DFT results

## Ca2HfTaAs4 (P2/m)
r2SCAN results
centroid of the occupied As 4p PDOS (E<sub>F</sub> = 0): -3.14 eV

## LaBiS (No. 129)
r²SCAN+rVV10 results
centroid of the occupied Bi 6p PDOS (E<sub>F</sub> = 0): -2.63 eV
sulfur 3p occupation number per atom: 4.7
centroid of the occupied S 3p PDOS (E<sub>F</sub> = 0): -3.31 eV

## Ag<sub>2</sub>GaSe<sub>3</sub> (No. 9)
r²SCAN+rVV10 results
centroid of the occupied Se 4p PDOS (E<sub>F</sub> = 0): -2.80 eV

## YbRh<sub>2</sub>SiP (No. 107)
r2SCAN results
centroid of the occupied Si 3p PDOS (E<sub>F</sub> = 0): -4.39 eV
phosphorus 3p occupation number per atom: 3.5
centroid of the occupied P 3p PDOS (E<sub>F</sub> = 0): -5.06 eV

## Tl<sub>3</sub>CuTe<sub>2</sub>Se<sub>6</sub> (No. 12)
r²SCAN+rVV10 results
centroid of the occupied Te 5s PDOS (E<sub>F</sub> = 0): -11.99 eV
tellurium 5p occupation number per atom: 3.3
selenium 4p occupation number per atom: 4.5
centroid of the occupied Se 4p PDOS (E<sub>F</sub> = 0): -3.21 eV

## Cs<sub>2</sub>InBi<sub>2</sub> (No. 12)
r²SCAN+rVV10 results
centroid of the occupied Bi 6s PDOS (E<sub>F</sub> = 0): -10.65 eV
bismuth 6p occupation number per atom: 3.8
centroid of the occupied Bi 6p PDOS (E<sub>F</sub> = 0): -1.85 eV

## GeV<sub>2</sub>S<sub>4</sub> (No. 12)
r2SCAN results
centroid of the occupied S 3p PDOS (E<sub>F</sub> = 0): -3.70 eV

## SrPb<sub>2</sub>As<sub>2</sub> (No. 166)
r²SCAN+rVV10 results
centroid of the occupied As 4p PDOS (E<sub>F</sub> = 0): -2.66 eV

## TlMn2Se4 (P2/m)
r²SCAN+rVV10 results
centroid of the occupied Se 4p PDOS (E<sub>F</sub> = 0): -3.18 eV

## AgSb<sub>2</sub>TeSe<sub>3</sub> (No. 166)
r²SCAN+rVV10 results
centroid of the occupied Te 5s PDOS (E<sub>F</sub> = 0): -11.13 eV
tellurium 5p occupation number per atom: 4.3
centroid of the occupied Te 5p PDOS (E<sub>F</sub> = 0): -2.49 eV
selenium 4p occupation number per atom: 4.6
centroid of the occupied Se 4p PDOS (E<sub>F</sub> = 0): -2.82 eV

## NbMo2Se4S2 (R3m)
r²SCAN+rVV10 results
centroid of the occupied S 3p PDOS (E<sub>F</sub> = 0): -3.20 eV

## YbPtP (No. 187)
r2SCAN results
centroid of the occupied P 3p PDOS (E<sub>F</sub> = 0): -4.03 eV